Calculated properties

crystal & symmetry & functional & remark & result \\
\hline
Au3NbTe4 & P-43m & SCAN & - & hole effective mass m_h* harmonically averaged over directions 0.270 m_e \\
MgZnCd2Te2Se2 & Cm & LAK & - & hole effective mass m_h* harmonically averaged over directions 0.333 m_e \\
Br2FrK2ORb & I4mm & DFT-PBEsol & doubtful & hole effective mass m_h* harmonically averaged over directions 1.626 m_e \\
CaLi2S4Si & I-42m & DFT-PBEsol & - & hole effective mass m_h* harmonically averaged over directions 0.658 m_e; Hill shear modulus 23.79 GPa; polycrystalline Young's modulus (Hill) 61.14 GPa; c11 91.58 GPa; c12 21.51 GPa \\